Computed values

| Formula | Space group | System | Theory | Remark | Result |
|---|---|---|---|---|---|
| rhombohedral Hf₂Ti₂NbN₅ | R3m, No. 160 | +0.5% isotropic strain within the (0001) plane | DFT-PBE | - | lattice constant a 3.131 Å; lattice constant c 37.98 Å; density 9.513 g/cm³; mean distance to the nearest neighbour 2.195 Å; shortest distance from Hf to its first shell of neighbours 2.211 Å; longest distance from Hf to its first shell of neighbours 2.258 Å |
| rhombohedral Ta₃Se₈ | R-3, No. 148 | - | MACE-MPA-0 (machine-learned potential) | without LO-TO splitting | top optical phonon 225 cm⁻¹ |
| orthorhombic GeSe | - | -1.5% uniaxial deformation along [001] | DFT (LDA) | doubtful | hole mass (harmonic mean over directions) 0.386 m_e |
| CuCrTe2 | P-4m2 | - | DFT (LDA) | - | volume 26 Å³ per atom |